Na2Li3TlBr6 in No. 12
functional: r2SCAN+rVV10
electron m* (∥ c): 0.31 mₑ
electron effective mass along b: 0.52 mₑ
conduction-band effective mass along the bc-plane normal: 22 mₑ

Ba2TaO3N in No. 71
functional: r²SCAN
electron effective mass along b: 0.17 mₑ
electron mass parallel to the a-axis: 0.28 mₑ

Li3BiMnO6 in No. 5
functional: r2SCAN+U
electron effective mass along b: 0.89 mₑ
electron mass parallel to the a-axis: 1.1 mₑ
out-of-plane (⊥ ab) electron effective mass m*: 4.9 mₑ

tetragonal LaVO4
functional: r²SCAN
electron mass m* in the basal (ab) plane: 1.4 mₑ
electron m* (∥ c): 1.1 mₑ

KPbAsCl6 in No. 149
functional: r2SCAN+rVV10
electron mass m* in the basal (ab) plane: 0.79 mₑ
electron m* (∥ c): 1.3 mₑ

Ti2Fe3As2 in No. 160
functional: r²SCAN
electron mass m* in the basal (ab) plane: 9.9 mₑ
electron m* (∥ c): 6.1 mₑ

KYTeSe in R3m
functional: r2SCAN+rVV10
electron mass m* in the basal (ab) plane: 0.46 mₑ
electron m* (∥ c): 0.76 mₑ

Cs2K2B10O17 in C2/c
functional: r²SCAN
effective mass mn* for electrons 12° away from [101]: 0.57 mₑ
effective mass mn* for electrons 26° away from [10−1]: 0.63 mₑ
electron effective mass along b: 0.66 mₑ

Nd3WO6(BO3) in No. 173
functional: r²SCAN
electron mass m* in the basal (ab) plane: 4.9 mₑ
electron m* (∥ c): 2.0 mₑ

Li3MnFe2(BO3)3 in No. 1
functional: r2SCAN+U
me* (11° from a*): 0.47 mₑ
me* at 10° from b: 0.78 mₑ
electron effective mass in a direction tilted 11 degrees from the perpendicular to the ab plane: 0.86 mₑ

Ag3InGa2Se6 in I-4
functional: r2SCAN+rVV10
electron mass m* in the basal (ab) plane: 0.10 mₑ
electron m* (∥ c): 0.091 mₑ

Li4AlCr3O8 in No. 10
functional: r2SCAN+U
electron effective mass along b: 4.2 mₑ
effective mass mn* for electrons 4° away from the a axis: 5.4 mₑ
electron effective mass in a direction tilted 4 degrees from the perpendicular to the ab plane: 22 mₑ

C8H18ClLiN2O4 in No. 43
functional: r2SCAN+rVV10
electron m* (∥ c): 3.7 mₑ
electron effective mass along b: 4.6 mₑ
electron mass parallel to the a-axis: 5.0 mₑ

YHSe in No. 187
functional: r²SCAN
electron mass m* in the basal (ab) plane: 0.22 mₑ
electron m* (∥ c): 0.58 mₑ

C18H20N4O8 in No. 2
functional: r2SCAN+rVV10
electron mass parallel to the a-axis: 1.1 mₑ

Dy2O2(SO4) in No. 15
functional: r²SCAN
electron effective mass along b: 0.72 mₑ
electron effective mass me* at 3° from c: 0.95 mₑ
me* (3° from a*): 3.0 mₑ